Calculated properties

Cd4Hg2S3TeSe2 (Cm), -2.4% biaxial strain in the (001) plane
functional: DFT (PBEsol)
ΔE vs. the undeformed cell: 8.384 meV/atom
mean in-plane stress (negative in compression): -2.043 GPa

Ba3 Mg1 O1 (No. 221)
functional: SevenNet-0 (machine-learned potential)
Hill shear modulus: 11.98 GPa
isotropic Young's modulus in the Voigt–Reuss–Hill (VRH) scheme: 32.27 GPa
C$_{11}$: 47.90 GPa
C$_{12}$: 28.51 GPa
C$_{44}$: 13.81 GPa
ν$_{H}$: 0.346

F6 Mg1 Zn2 (No. 162), at a pressure of 16 GPa
functional: r2SCAN meta-GGA
(V − V$_{0}$)/V$_{0}$: -11.14 %

CuInSn (R-3m)
functional: r2SCAN meta-GGA
room-temperature resistivity: 8.4 μΩ cm